Simulation summary

At the r2SCAN level, MgAlScCd (I4/mmm) shows a cell volume per atom of 20.1 Å³ per atom.
According to TPSS, a neutral Ga-on-Hf antisite in RbGaHf2O6 (P4/mmm) (30-atom cell) has a total spin moment ms of the cell of 1 Bohr magnetons and a maximum site-projected spin moment of 0.271 Bohr magnetons.